threefold-coordinated Si atom with one dangling bond and three C neighbours, near the interface between SiO₂ and the polar (0001) and (000-1) faces of 4H-SiC (model no. 3), 0.7 Å into the 4H-SiC from interface 1, the Si face, (0001), of 4H-SiC against SiO2 | HSE06 hybrid DFT (remark: one site in one model; this method failed its lab check) | +1/0 trap level above the valence band edge of 4H-SiC: 1.54 eV | E_C − ε(+1/0) of 4H-SiC: 1.59 eV | (+1/0) charge transition level above the VBM of amorphous SiO₂: 4.06 eV | separation between the amorphous SiO₂ conduction-band edge and the +1/0 trap level, E_C − E_t: 3.41 eV | 0/-1 trap level above the valence band edge of 4H-SiC: 2.84 eV | E_C − ε(0/-1) of 4H-SiC: 0.30 eV
alpha-quartz SiO2 (P3221), F on O's site next to interstitial F, charge -1, spin 1/2, about C1 symmetry, nucleus: O with 2 Si at 1.60 to 1.69 Å, 3.41 Å from the atom with the most spin | HSE06 hybrid DFT (remark: this charge is never the stable one) | p-projected spin magnetization within the atom's PAW sphere: 0.009 electrons
amorphous In-Ga oxide (In:Ga = 3:1), Ga atom (bonded to 4 O; 2.95 Å from the defect) at interstitial H (charge +1; as a hydroxyl; nearest metals In at 2.7 Å, In at 2.8 Å, In at 2.8 Å, Ga at 3.0 Å and In at 3.2 Å) | r2SCAN meta-GGA (remark: such values missed their lab check; a learned potential made the glass; includes a lasting rearrangement of the glass) | gallium-71 quadrupolar coupling C_Q: 17.8 MHz | quadrupolar asymmetry: 0.44
clean RuAl(110) surface, surface Ru atom (bonded to H, 6 Al and 4 Ru, and to Si of the adsorbate; 0.1 Å above the adsorbate-free surface's top heavy atom) beside reacted SiHMe3 (split into C2H6Si (on Ru), H (on Ru) and CH3 (on Ru)), coverage 1.00 per nm² | RPBE ΔSCF on r2SCAN+rVV10 geometries (remark: its lab check passed, but had no case like this; its calibration, in a metal, may not carry over; other products may be lower) | Ru 3d5/2 XPS peak position on a Fermi-referenced binding-energy scale calibrated with one measured line: 279.08 eV
a-In–Ga–Zn–O with cation ratio In:Ga:Zn = 3:1:1, Ga atom (neighbours O at 1.82, 1.83, 1.86 and 1.94 Å; nearest metal In at 2.91 Å; 2.67 Å from the defect) at interstitial H (charge +1; as a hydroxyl; nearest metals Zn at 2.4 Å, In at 2.6 Å, Ga at 2.7 Å, In at 3.1 Å and In at 3.1 Å) | r2SCAN meta-GGA (remark: such values missed their lab check; a learned potential made the glass) | gallium-71 quadrupolar coupling C_Q: -21.0 MHz | quadrupolar asymmetry: 0.81
L12 NbZn₃ | RPBE + Boltzmann transport with electron-phonon scattering (remark: the same calculation in r2SCAN missed its lab check on Hall coefficients for a constant mean free path; may not be converged) | ordinary low-field Hall coefficient R_H at 295 K (negative for electrons): 0.063 ×10⁻¹⁰ m³/C | phonon-limited μ_H(295 K): 0.51 cm²/Vs
gaseous Li(dmae), name: (2-dimethylaminoethoxo)lithium | ωB97X-D3(BJ) | zero-point vibrational energy (ZPVE): 3.969 eV
N_O in amorphous In-Zn oxide (In:Zn = 1:2), at an O site originally bonded to Zn at 1.92 Å, Zn at 1.99 Å, Zn at 2.08 Å, In at 2.10 Å | r2SCAN meta-GGA (remark: a learned potential made the glass; not checked against measurements, and a related check on crystals missed; one site in one model) | (−1/+1) thermodynamic transition level above the valence band edge: 0.73 eV